* MnMoNbTa [F-43m]: r2SCAN Ta 5d partial density of states at the Fermi level per eV per Ta atom 0.19, Nb 4d partial density of states at the Fermi level per eV per Nb atom 0.20, Mo 4d partial density of states at the Fermi level per eV per Mo atom 0.26, Mn 3d partial density of states at the Fermi level per eV per Mn atom 0.45